Simulation summary

PBE0-D3(BJ)//ωB97X-D3(BJ) predicts that H⁻ production by DEA to gas-phase IrO2H2 with IrO2H as the neutral fragment (remark: not checked against measurements) has a thermodynamic energy threshold E_thr at 0 K of 1.31 eV.
rev-vdW-DF2 gives an ordered monolayer of the phosphonic acid C11H23O3P (R-PO(OH)2 → RPO3H* + H*, R = undec-10-enyl, H* on a surface anion) on uncoated Cu2O(111) substrate (Γ = 3.23 molecules nm⁻², 1/cell) (remark: a non-stoichiometric surface may be more stable; includes a rearrangement of the surface) a number of gauche defects in the tails of 0 per cell, an average number of bonds anchoring the adsorbate to the surface of 1 per molecule and a d(O_mol–Cu_surf) of 1.85 Å.
PBE0-D3(BJ)//ωB97X-D3(BJ) gives the gas-phase dissociative electron attachment e⁻ + CHF=CH → CHFC⁻ + H (parent molecule: 2-fluorovinyl radical) (remark: not checked against measurements) a thermodynamic energy threshold E_thr at 0 K of 2.36 eV.
r2SCAN-D4/SMD//B3LYP-D4 gives the aqueous reaction between Mo(O)2(OH)(OMo(O)2(OH)) and H2SO4 that yields S(O)2(OH)(OMo(O)2(OH)) plus Mo(O)2(OH)2 (pure water as a continuum only, non-dissociated solutes at 1 mol/L) (remark: checked against only a few measurements) a free energy of reaction ΔGr (T = 25 °C) of 20.6 kJ mol⁻¹.
LAK + Landauer transport gives the asymmetric 70.5° tilt grain boundary about [110], (0 0 1)/(-2 2 1) in bcc Mo (remark: the same calculation in r2SCAN missed its lab check; a form of nearly equal energy has another resistance) an areal resistance of 0.915 fΩ m², a mean electron reflection probability for incidence from the (0 0 1) grain of 53.0 %, a mean electron reflection probability for incidence from the (-2 2 1) grain of 50.8 % and an area-normalised Landauer conductance, G/A of 0.5674 ×10¹⁵ S/m².
ωB97M-V/SMD//B3LYP-D4 gives the oxidative attack of aqueous HO2⁻ on the Ge–Si bond of the GeH2(SiH3)–SiH3 cluster model of SiGe (explicit solvation by 6 extra waters, 1 molar etchant, oxidation in more than one elementary step) (remark: this method missed its lab check; the change with temperature is unreliable; ωB97M-V's barriers for Ge and SiGe are far above those from measured etch rates) a largest free energy barrier at 80 °C measured from the reactants or any preceding minimum of 61.3 kJ mol⁻¹ and a decadic logarithm of the Eyring–Polanyi rate per bond in s⁻¹ at 80 °C with etchant at 1 mol dm⁻³ of 3.8.
r2SCAN predicts that an O atom (bonded to 3 In and 1 Zn; 2.77 Å from the defect) at interstitial H (charge +1; as a hydroxyl; nearest metals In at 2.6 Å, In at 2.6 Å, In at 2.8 Å, Ga at 3.3 Å and In at 3.3 Å) in amorphous InGaZnO4 (remark: not checked against measurements; a learned potential made the glass; without the cell's charged background, about 0.2 eV higher per unit of positive charge; with the core hole its sign may differ) has an O 1s XPS binding energy shift (initial-state approximation) referenced to the mean of all O sites in the defect-free film of 0.33 eV and an initial-state O 1s core-level binding energy shift relative to the same atom in the defect-free structure of 0.05 eV.
r2SCAN+rVV10 gives wurtzite AlN with B on 16.7% of the cation sites (stress-free, one quasi-random Al40B8N48 cell, uniform polarization reversal through the layered hexagonal structure) (remark: not checked against measurements) an energy barrier for polarization reversal of 299.6 meV per formula unit and an energy offset of the reversed-polarization state from the starting state, without dopant migration of 1.4 meV per formula unit.